Simulation summary

Ce<sub>2</sub>ReC<sub>2</sub> (Pnma) was studied in r²SCAN, where its formation energy per atom equals -0.39 eV/atom. Within r²SCAN, Nb<sub>2</sub>Co<sub>3</sub>Pt<sub>2</sub> (C2/m) is found to have a formation energy per atom of -0.32 eV/atom. Within r²SCAN+rVV10, NaGeVSe<sub>3</sub> (P2<sub>1</sub>/m) is found to have a formation energy per atom of -0.85 eV/atom. TiW (Amm2) was studied in r²SCAN, where its formation energy per atom equals -0.01 eV/atom. C6H8ClN3O2 (P21/c) was studied in r²SCAN+rVV10, where its formation energy per atom equals -0.15 eV/atom. Ba<sub>6</sub>Sb<sub>2</sub>PS (P2<sub>1</sub>/c) was studied in r²SCAN+rVV10, where its formation energy per atom equals -1.43 eV/atom. La5Co2Cu (I4/mcm) was studied in r²SCAN, where its formation energy per atom equals 0.01 eV/atom. Within r²SCAN, CaMgAu<sub>4</sub>Zn<sub>2</sub> (R-3m) is found to have a formation energy per atom of -0.48 eV/atom.